Q: What does DFT-PBE give for V2CdZnO7 (C2, No. 5)?
A: The average volume per atom is 13.5 Å³/atom.

Task: estimate the DFT-PBE result for the (11-20) surface of Sn3CGe2 (P3m1, No. 156) (4.1 Å film).
Answer: average nearest-neighbor distance ⟨d_NN⟩ 2.384 angstrom, film thickness measured between the outermost atomic centers 3.259 angstrom and shortest interatomic distance d_min 2.097 angstrom

Q: What does DFT-PBE give for the neutral oxygen vacancy (site 2 of 6) in Ti3SrBa2O9 (P4mm, No. 99) (30-atom cell) (remark: doubtful: the moment doesn't fit the electron count, so bands are partly filled on this k-mesh)?
A: The net spin magnetisation per cell is 1.579 Bohr magnetons and the highest spin magnetic moment among all atomic sites is 0.221 Bohr magnetons.

Q: What does DFT-PBEsol give for a nickel-on-ruthenium substitution in CsCl-type AlRu (1 in 16) (remark: doubtful)?
A: The DOS within ~0.4 eV of E_F is 0.677 states/eV per atom.

Task: estimate the PBEsol+D3(BJ) result for Tl2Rb2BrCl5 (I4mm, No. 107) (remark: doubtful).
Answer: direction-averaged hole mass m_h (harmonic mean) 0.542 m_0

Q: What does DFT-PBEsol give for a tin-on-arsenic substitution in Cs2SiAs2 (Ibam, No. 72) (25% Sn) (remark: doubtful: the moment doesn't fit the electron count, so bands are partly filled on this k-mesh)?
A: The net spin magnetisation per cell is 0.776 Bohr magnetons and the highest spin magnetic moment among all atomic sites is 0.136 Bohr magnetons.

Task: estimate the PBE+D3(BJ) result for a two-dimensional crystal of monoclinic InSe (1 layer).
Answer: cleavage energy E_cl 0.46 J m-2

Task: estimate the PBE+D3(BJ) result for N substituting for O in alpha-quartz SiO2 (P3221) (1 in 18).
Answer: net spin magnetisation per cell 1 Bohr magnetons and highest spin magnetic moment among all atomic sites 0.519 Bohr magnetons

Q: What does PBE+D3(BJ) give for the neutral tungsten vacancy in ZrWS3Se (P3m1, No. 156) (24-atom cell)?
A: The DOS within ~0.4 eV of E_F is 0.461 states/eV per atom.

Q: What does DFT-r2SCAN give for GaAl2As3 (Imm2, No. 44)?
A: The average volume per atom is 22.8 Å³/atom.

Q: What does BLYP give for the (010) surface of demicheleite-(I) (BiSI) (8.4 Å film)?
A: The VBM depth below vacuum is 5.54 eV.
Measurements on BiSI (Pnma) find an ionisation energy of 6.1 eV (approximate; BiOI contamination observed on sample surface).

Task: estimate the DFT-PBEsol result for a neutral Al vacancy in Na3AlGeSe (Cc) (24-atom cell, from the pure elements).
Answer: E_f 0.96 eV

Task: estimate the DFT (LDA) result for ordered K0.5Na0.5Au (P4/mmm, No. 123).
Answer: DOS within ~0.2 eV of E_F 0.151 states/eV per atom and average electron speed at the Fermi level 6.499 10⁵ m/s

Q: What does DFT (LDA) give for the neutral silver vacancy (site 3 of 4) in Ag3As (P63cm, No. 185) (24-atom cell)?
A: The DOS within ~0.4 eV of E_F is 0.241 states/eV per atom.

Q: What does DFT (LDA) give for the neutral silicon vacancy (site 1 of 2) in ordered Ge0.5Si2.5N4 (I-4, No. 82) (28-atom cell, from the pure elements)?
A: The E_f is 11.14 eV.

Q: What does DFT-PBE give for IrCo2Ni3Al6 (Fmmm)?
A: The DOS within ~0.4 eV of E_F is 0.506 states/eV per atom, the spin polarization near E_F is -8.54 % and the highest spin magnetic moment among all atomic sites is 0.484 Bohr magnetons.